Computed values

Ti5Si3 (P63/mcm), (11-20) top surface, current in that plane and perpendicular to [0001], single crystal with fully diffuse surfaces by r2SCAN + a Boltzmann size-effect model (remark: not checked against measurements; its bulk resistivity comes from a calculation that missed its lab check) → resistivity of a 5 nm wide square wire at 295 K 111 micro-ohm cm, resistivity of a 10 nm wide square wire at 295 K 84.4 micro-ohm cm, resistivity of a 20 nm wide square wire at 295 K 71.9 micro-ohm cm
B1 tantalum carbide, J ∥ [1-10] on (110), single crystal, Fuchs-Sondheimer-type diffuse surfaces with p = 0 by r2SCAN + a Boltzmann size-effect model (remark: not checked against measurements; its bulk resistivity comes from a calculation that missed its lab check; the phonons aren't converged) → resistivity of a 5 nm wide square wire at 295 K 34.6 micro-ohm cm, resistivity of a 10 nm wide square wire at 295 K 27.3 micro-ohm cm, resistivity of a 20 nm wide square wire at 295 K 23.9 micro-ohm cm
tetragonal Zr₂Al (I4/mcm), J ∥ [10-1] on (111), single crystal, Fuchs-Sondheimer-type diffuse surfaces with p = 0 by r2SCAN + a Boltzmann size-effect model (remark: not checked against measurements; its bulk resistivity comes from a calculation that missed its lab check) → resistivity of a 5 nm wide square wire at 295 K 73.6 micro-ohm cm, resistivity of a 10 nm wide square wire at 295 K 58.1 micro-ohm cm, resistivity of a 20 nm wide square wire at 295 K 50.9 micro-ohm cm
ThCr2Si2-type ScCo₂Si₂, J ⟂ [1-10] within the (110) surface plane, single crystal, Fuchs-Sondheimer-type diffuse surfaces with p = 0 by r2SCAN + a Boltzmann size-effect model (remark: not checked against measurements; its bulk resistivity comes from a calculation that missed its lab check) → resistivity of a 5 nm wide square wire at 295 K 25.0 micro-ohm cm, resistivity of a 10 nm wide square wire at 295 K 16.8 micro-ohm cm, resistivity of a 20 nm wide square wire at 295 K 12.8 micro-ohm cm
beta-brass (CuZn) (Pm-3m), J ∥ [001] on (110), single crystal, Fuchs-Sondheimer-type diffuse surfaces with p = 0 by r2SCAN + a Boltzmann size-effect model (remark: not checked against measurements; its bulk resistivity comes from a calculation that missed its lab check) → resistivity of a 5 nm wide square wire at 295 K 15.4 micro-ohm cm, resistivity of a 10 nm wide square wire at 295 K 9.74 micro-ohm cm, resistivity of a 20 nm wide square wire at 295 K 6.83 micro-ohm cm
tetragonal ScCu₂ (I4/mmm), J ∥ [100] on (001), single crystal, Fuchs-Sondheimer-type diffuse surfaces with p = 0 by r2SCAN + a Boltzmann size-effect model (remark: not checked against measurements; its bulk resistivity comes from a calculation that missed its lab check) → resistivity of a 5 nm wide square wire at 295 K 30.1 micro-ohm cm, resistivity of a 10 nm wide square wire at 295 K 21.0 micro-ohm cm, resistivity of a 20 nm wide square wire at 295 K 16.3 micro-ohm cm
AuCd-type MoPt, J ⟂ [1-10] within the (111) surface plane, single crystal, Fuchs-Sondheimer-type diffuse surfaces with p = 0 by r2SCAN + a Boltzmann size-effect model (remark: not checked against measurements; its bulk resistivity comes from a calculation that missed its lab check) → resistivity of a 5 nm wide square wire at 295 K 68.6 micro-ohm cm, resistivity of a 10 nm wide square wire at 295 K 48.8 micro-ohm cm, resistivity of a 20 nm wide square wire at 295 K 38.7 micro-ohm cm
anti-rutile dititanium nitride, monocrystalline, zero surface specularity, mean over crystallographic orientations by r2SCAN + a Boltzmann size-effect model (remark: not checked against measurements; its bulk resistivity comes from a calculation that missed its lab check) → resistivity of a 5 nm wide square wire at 295 K 62.5 micro-ohm cm, resistivity of a 10 nm wide square wire at 295 K 45.3 micro-ohm cm, resistivity of a 20 nm wide square wire at 295 K 36.8 micro-ohm cm, resistivity of a 50 nm wide square wire at 295 K 32.1 micro-ohm cm
NiAs-type NiBi (P63/mmc), averaged over orientations, single crystal with fully diffuse surfaces by r2SCAN+SOC + a Boltzmann size-effect model (remark: not checked against measurements; its bulk resistivity comes from a calculation that missed its lab check) → resistivity of a 5 nm wide square wire at 295 K 34.9 micro-ohm cm, resistivity of a 10 nm wide square wire at 295 K 24.2 micro-ohm cm, resistivity of a 20 nm wide square wire at 295 K 18.8 micro-ohm cm, resistivity of a 50 nm wide square wire at 295 K 15.7 micro-ohm cm
CrB-type yttrium monosilicide, J ⟂ [100] within the (011) surface plane, single crystal, Fuchs-Sondheimer-type diffuse surfaces with p = 0 by r2SCAN + a Boltzmann size-effect model (remark: not checked against measurements; its bulk resistivity comes from a calculation that missed its lab check) → resistivity of a 5 nm wide square wire at 295 K 104 micro-ohm cm, resistivity of a 10 nm wide square wire at 295 K 68.0 micro-ohm cm, resistivity of a 20 nm wide square wire at 295 K 50.4 micro-ohm cm
hcp zinc, J ∥ [1-100] on (11-20), single crystal, Fuchs-Sondheimer-type diffuse surfaces with p = 0 by r2SCAN + a Boltzmann size-effect model (remark: not checked against measurements) → resistivity of a 5 nm wide square wire at 295 K 29.8 micro-ohm cm, resistivity of a 10 nm wide square wire at 295 K 17.9 micro-ohm cm, resistivity of a 20 nm wide square wire at 295 K 12.0 micro-ohm cm
hexagonal MgAu₂Ga (P6₃/mmc), J ⟂ [11-20] within the (0001) surface plane, single crystal, Fuchs-Sondheimer-type diffuse surfaces with p = 0 by r2SCAN + a Boltzmann size-effect model (remark: not checked against measurements; its bulk resistivity comes from a calculation that missed its lab check) → resistivity of a 5 nm wide square wire at 295 K 23.0 micro-ohm cm, resistivity of a 10 nm wide square wire at 295 K 14.9 micro-ohm cm, resistivity of a 20 nm wide square wire at 295 K 10.8 micro-ohm cm
D022 titanium trialuminide (I4/mmm), D0_22 phase, single-crystalline, specularity parameter p = 0, average over crystal orientations by r2SCAN + a Boltzmann size-effect model (remark: not checked against measurements; its bulk resistivity comes from a calculation that missed its lab check) → resistivity of a 5 nm wide square wire at 295 K 36.9 micro-ohm cm, resistivity of a 10 nm wide square wire at 295 K 23.1 micro-ohm cm, resistivity of a 20 nm wide square wire at 295 K 16.1 micro-ohm cm, resistivity of a 50 nm wide square wire at 295 K 11.9 micro-ohm cm
L12 NbRu₃, J ⟂ [100] within the (001) surface plane, single crystal, Fuchs-Sondheimer-type diffuse surfaces with p = 0 by r2SCAN + a Boltzmann size-effect model (remark: not checked against measurements; its bulk resistivity comes from a calculation that missed its lab check) → resistivity of a 5 nm wide square wire at 295 K 23.1 micro-ohm cm, resistivity of a 10 nm wide square wire at 295 K 18.0 micro-ohm cm, resistivity of a 20 nm wide square wire at 295 K 15.4 micro-ohm cm